When the elementary step CH3C(C)CH2* → CH2C(C)CH2* + H* on D0₂₃-type ZrAl3(110) with Al termination is calculated with RPBE//rev-vdW-DF2, the Ea from the adsorbed reactant is 1.18 eV.
When the reaction Ru(cyclo[CH2CHCHCHCHCH])* → Ru* + cyclo[CH2CHCHCHCHCH]* on Ru(10-15) precovered with 11.8 O per nm² (1.35 nm² cell) is calculated with r2SCAN+rVV10//rev-vdW-DF2 (remark: the same calculation in rev-vdW-DF2 missed its lab check on clean surfaces' barriers; the layer rearranges into a higher form than its reference, and a lower one may exist; the barrier may be too high, as the path starts above the reactants' lowest state; the search may have missed a lower arrangement of the layer; a lower path may have been missed; only an estimate, as no saddle converged), the Ea from the adsorbed reactant is 1.68 eV.
We ran optB88-vdW//rev-vdW-DF2 on the reaction AlH2(acac)* → AlH(acac)* + H* on Al-terminated NiAl(100) (acac: acetylacetonate) (remark: the same calculation in rev-vdW-DF2 missed its lab check; a bond is so stretched that an adsorbate may be little more than its pieces) and found that its Ea from the adsorbed reactant is 0.32 eV.
We ran rev-vdW-DF2 on the step H2O* → OH* + H* on hfac-precovered Rh(111) (1.3 hfac/nm²) (1.57 nm² cell, hfac: hexafluoroacetylacetonate) (remark: this method missed its lab check on clean surfaces' barriers) and found that its Ea from the adsorbed reactant is 1.29 eV and its reverse activation barrier from the separately adsorbed products is 0.92 eV.
We ran RPBE//rev-vdW-DF2 on the dissociation of adsorbed MoO2Br2 into adsorbed MoOBr2 and O on Br-precovered Mo(321) (6.3 Br atoms per nm²) (1.11 nm² cell) (remark: the layer rearranges into a higher form than its reference, and a lower one may exist) and found that its Ea from the adsorbed reactant is 0.61 eV, its apparent activation energy relative to the gas-phase reactant is -0.22 eV and its TS energy shift, covered minus clean surface, gas-referenced is 3.97 eV.
When SiCH3* dissociation to CH3* + Si* at the Si-terminated Mo5Si3(110) surface is calculated with RPBE//rev-vdW-DF2 (remark: a much lower path may exist), the Ea from the adsorbed reactant is 1.60 eV.
When H2O(a) → OH(a) + H(a) on Si-terminated t-WSi2(112) predosed to a coverage of 14.5 O atoms/nm² (1.24 nm² cell) is calculated with RPBE//rev-vdW-DF2 (remark: the surface itself rearranges; the layer rearranges into a higher form than its reference, and a lower one may exist; the layer has a lower arrangement that the search missed; may include a further rebuilding of the surface; only an estimate, as no saddle converged), the Ea from the adsorbed reactant is 1.37 eV.
We ran RPBE//rev-vdW-DF2 on HCN* → CH* + N* on Pt(111) and found that its Ea from the adsorbed reactant is 1.64 eV and its apparent activation energy relative to the gas-phase reactant is 1.17 eV.
When the reaction Si2Cl6* → SiCl2SiCl3* + Cl* on Si-terminated tetragonal MoSi2(112) precovered with 3.2 N(CH3)2 per nm² (1.24 nm² cell) is calculated with optB88-vdW//rev-vdW-DF2 (remark: the same calculation in rev-vdW-DF2 missed its lab check on clean surfaces' barriers; the barrier may be too low, as DFT didn't follow the whole path), the Ea from the adsorbed reactant is 0.86 eV and the apparent activation energy relative to the gas-phase reactant is 0.05 eV.
We ran RPBE//rev-vdW-DF2 on the step CH3CH(CH3)OH* → CH3C(CH3)OH* + H* on hfac-precovered Ir(111) (1.9 hfac/nm²) (1.61 nm² cell, hfac: hexafluoroacetylacetonate) (remark: the barrier may be too low, as DFT didn't follow the whole path; the reactant is unbound in this method, so this means little) and found that its Ea from the adsorbed reactant is 0.17 eV.
We ran r2SCAN+rVV10//rev-vdW-DF2 on the reaction NiCp(NO)* → Ni(cyclo[CCHCHCHCH])(NO)* + H* on Ni-terminated δ-Ni2Si(100) (axes b < a < c) precovered with 22.9 Ni per nm² (1.05 nm² cell) (remark: the same calculation in rev-vdW-DF2 missed its lab check on clean surfaces' barriers; may include the slab's own magnetism; the program warned about an electronic state) and found that its Ea from the adsorbed reactant is 0.93 eV, its apparent activation energy relative to the gas-phase reactant is -3.08 eV and its TS energy shift, covered minus clean surface, gas-referenced is -0.86 eV.
When the reaction SiH3CH3* → SiH2CH3* + H* on Si/Ti-terminated C54-TiSi2(131) (axes a < b < c) is calculated with r2SCAN+rVV10//rev-vdW-DF2 (remark: the same calculation in rev-vdW-DF2 missed its lab check), the Ea from the adsorbed reactant is 0.05 eV and the apparent activation energy relative to the gas-phase reactant is -1.19 eV.
When the H-elimination step cyclo[C(CC)CHCHCHCH]* → cyclo[C(CC)CCHCHCH]* + H* on a RuAl(110) slab with Al/Ru termination is calculated with rev-vdW-DF2 (remark: this method missed its lab check), the Ea from the adsorbed reactant is 0.57 eV.
We ran rev-vdW-DF2 on the reaction Ti(CH3)2* → Ti(CH2)(CH3)* + H* on Si/Ti-terminated Ti5Si3(0001) (remark: this method missed its lab check; the program warned about an electronic state) and found that its Ea from the adsorbed reactant is 0.70 eV.
When the reaction RuCl2* → RuCl* + Cl* on Ru/Si-terminated CsCl-type RuSi(110) precovered with 14.4 Si per nm² (0.97 nm² cell) is calculated with RPBE//rev-vdW-DF2 (remark: the surface itself rearranges; an adsorbed state may be short-lived; the saddle has no imaginary mode on a rigid slab; a lower path, on which other bonds change too, may exist), the Ea from the adsorbed reactant is 0.56 eV.
We ran RPBE//rev-vdW-DF2 on the reaction CoCp2* → Co(Cp)* + (Cp)* on Co/Si-terminated CoSi(100) precovered with 6.4 Cl per nm² (1.56 nm² cell) (remark: includes a transfer of charge that depends on the cell, and is probably overstated; DFT didn't follow the whole path) and found that its Ea from the adsorbed reactant is 3.10 eV.
When the reaction HI* → H* + I* on Si-terminated CoSi2(111) precovered with 7.2 I per nm² (1.12 nm² cell) is calculated with rev-vdW-DF2 (remark: this method missed its lab check on clean surfaces' barriers), the Ea from the adsorbed reactant is 0.09 eV, the reverse activation barrier from the separately adsorbed products is 0.63 eV and the apparent activation energy relative to the gas-phase reactant is -0.32 eV.
When the dissociation of adsorbed Co(CO)2 into adsorbed Co(CO) and CO on the Al/Co-terminated CoAl(110) surface already bearing 6.6 CO per nm² (0.91 nm² cell) is calculated with r2SCAN+rVV10//rev-vdW-DF2 (remark: the same calculation in rev-vdW-DF2 missed its lab check on clean surfaces' barriers; the energy of spin polarization is rev-vdW-DF2's; the program warned about an electronic state; the layer rearranges into a higher form than its reference, and a lower one may exist; the slab's lower magnetic state isn't used), the Ea from the adsorbed reactant is 1.06 eV.
We ran r2SCAN+rVV10//rev-vdW-DF2 on the reaction Al(EtCp)(CH3)2* → Al(CH3)2* + (EtCp)* on Al/Ir-terminated IrAl(110) (remark: the same calculation in rev-vdW-DF2 missed its lab check; an adsorbate's ring lies on the surface, and has nearly left its metal) and found that its Ea from the adsorbed reactant is 0.80 eV.
We ran r2SCAN+rVV10//rev-vdW-DF2 on Al(N(CH3)2)2(C5H5)_ads → Al(N(CH3)2)2_ads + C5H5_ads on the Al-terminated Ni2Al3 (10-11) surface (remark: the same calculation in rev-vdW-DF2 missed its lab check; an adsorbate's ring lies on the surface, and has nearly left its metal) and found that its Ea from the adsorbed reactant is 0.48 eV.
We ran RPBE//rev-vdW-DF2 on SiBr2N(CH3)2* dissociation into N(CH3)2* + SiBr2* on ScSi(010) with a mixed Sc/Si termination (c < a < b) (remark: only an estimate, as no saddle converged; further bonds break past the saddle) and found that its Ea from the adsorbed reactant is 0.56 eV.
When the reaction TiCpCl3* → TiCpCl2* + Cl* on Al-terminated Al3Ti(110) precovered with 17.1 H per nm² (1.4 nm² cell) is calculated with optB88-vdW//rev-vdW-DF2 (remark: the same calculation in rev-vdW-DF2 missed its lab check on clean surfaces' barriers; the layer rearranges into a higher form than its reference, and a lower one may exist; the search may have missed a lower arrangement of the layer), the Ea from the adsorbed reactant is 0.23 eV.
When the elementary step Si3H8* ⟶ SiH3SiH2* + SiH3* on NiSi2(111) (Si termination) precovered with 7.8 CO/nm² (1.15 nm² cell) is calculated with optB88-vdW//rev-vdW-DF2 (remark: the same calculation in rev-vdW-DF2 missed its lab check on clean surfaces' barriers; the surface itself rearranges; the layer rearranges into a lower form than its reference; an adsorbed state may be short-lived; the layer has a lower arrangement that the search missed; counts from the reactant's rearranged layer; the top may be too high, as its layer is in a higher form than the reactant's; the layer is metastable; only an estimate, as no saddle converged), the Ea from the adsorbed reactant is 1.64 eV.
We ran RPBE//rev-vdW-DF2 on the reaction Ni(CH2CHCH2)(Cp)* → Ni(cyclo[CCHCHCHCH])(CH2CHCH2)* + H* on Ni/Si-terminated NiSi(111) precovered with 4.3 I per nm² (1.16 nm² cell) (remark: the layer rearranges into a higher form than its reference, and a lower one may exist; the barrier may be too high, as the path starts above the reactants' lowest state; the reactant is unbound in this method, so this means little) and found that its Ea from the adsorbed reactant is 1.07 eV.
When the reaction NiCp2* → Ni(Cp)* + (Cp)* on Ni(111) is calculated with rev-vdW-DF2 (remark: this method missed its lab check; the path may rise further; only an estimate, as no saddle converged), the Ea from the adsorbed reactant is 0.50 eV and the apparent activation energy relative to the gas-phase reactant is -1.24 eV.
When the reaction ScCp3* → Sc(cyclo[CCHCHCHCH])Cp2* + H* on Al/Sc-terminated Al3Sc(111) precovered with 6.9 H per nm² (2.03 nm² cell) is calculated with rev-vdW-DF2 (remark: this method missed its lab check on clean surfaces' barriers; the surface itself rearranges; the search may have missed a lower arrangement of the layer; only an estimate, as no saddle converged), the Ea from the adsorbed reactant is 0.61 eV and the TS energy shift, covered minus clean surface, gas-referenced is 0.08 eV.
We ran optB88-vdW//rev-vdW-DF2 on SiHCl3(a) → SiHCl2(a) + Cl(a) on Si-terminated Mo3Si(110) predosed to a coverage of 7.4 Br atoms/nm² (1.35 nm² cell) (remark: the same calculation in rev-vdW-DF2 missed its lab check on clean surfaces' barriers; the barrier may be too high, as the path starts above the reactants' lowest state; the layer rearranges into a higher form than its reference, and a lower one may exist; a lower path may have been missed) and found that its Ea from the adsorbed reactant is 2.33 eV and its apparent activation energy relative to the gas-phase reactant is 1.89 eV.
When AlCl3* → AlCl2* + Cl* over Al-terminated Al3Ta(110) in the presence of 8.6 CH3O per nm² (1.4 nm² cell) is calculated with RPBE//rev-vdW-DF2 (remark: the surface itself rearranges; the layer rearranges into a lower form than its reference; it may split as it lands; the saddle has no imaginary mode on a rigid slab; counts from the reactant's rearranged layer; the top may be too high, as its layer is in a higher form than the reactant's; the reactant is unbound in this method, so this means little), the Ea from the adsorbed reactant is 3.36 eV.
We ran optB88-vdW//rev-vdW-DF2 on the elementary step cyclo[CH(SiCl2)CHCHCHCH]* → cyclo[CH(SiCl)CHCHCHCH]* + Cl* on Si-terminated HfSi (210), axes b < c < a (remark: the same calculation in rev-vdW-DF2 missed its lab check) and found that its Ea from the adsorbed reactant is 0.04 eV.
We ran RPBE//rev-vdW-DF2 on the reaction HfHCpCl* → HfCpCl* + H* on Hf/N-terminated HfN(100) and found that its Ea from the adsorbed reactant is 1.00 eV.